Simulation summary

PBE0-D3(BJ)//ωB97X-D3(BJ) run on electron-induced heterolysis SnH₃(NH₂) → SnH₃⁺ + NH₂⁻ in the gas phase (remark: not checked against measurements) finished: thermodynamic energy threshold E_thr at 0 K = 10.11 eV
ωB97M-V//ωB97X-D3(BJ) run on reaction TeF₃(g) + e⁻ → TeF₂(g) + F⁻(g) (remark: not checked against measurements) finished: thermodynamic energy threshold E_thr at 0 K = -0.12 eV
ωB97M-V//ωB97X-D3(BJ) run on gas-phase dissociative ionization e⁻ + Ge(OH)(dmamp) → Ge(OH) + dmamp⁺ (rearranged) + 2 e⁻, dmamp: 1-dimethylamino-2-methyl-2-propoxo (remark: not checked against measurements) finished: thermodynamic energy threshold E_thr at 0 K = 9.14 eV
r2SCAN-D4//ωB97X-D3(BJ) run on polar dissociation of an isolated WFCl molecule to WCl⁺ and F⁻ by electron impact (remark: not checked against measurements; a ground state's spin is unsure) finished: thermodynamic energy threshold E_thr at 0 K = 10.36 eV
r2SCAN-D4//ωB97X-D3(BJ) run on electron-impact ion-pair formation from gas-phase Zn(O₂CH) giving Zn⁺ + O₂CH⁻ (remark: not checked against measurements) finished: thermodynamic energy threshold E_thr at 0 K = 8.33 eV
PBE0-D3(BJ)//ωB97X-D3(BJ) run on polar dissociation of an isolated InFI₂ molecule to InFI⁺ and I⁻ by electron impact (remark: not checked against measurements) finished: thermodynamic energy threshold E_thr at 0 K = 7.63 eV
PBE0-D3(BJ)//ωB97X-D3(BJ) run on EI fragmentation Mo(NH₂)₄ + e⁻ → [NH₂]⁺ + Mo(NH₂)₃ + 2e⁻ (gas phase) (remark: not checked against measurements) finished: thermodynamic energy threshold E_thr at 0 K = 13.94 eV
r2SCAN-D4//ωB97X-D3(BJ) run on gas-phase dissociative ionization e⁻ + TiCp2Cl2 → TiCpCl2 + Cp⁺ + 2 e⁻ (remark: not checked against measurements) finished: thermodynamic energy threshold E_thr at 0 K = 10.54 eV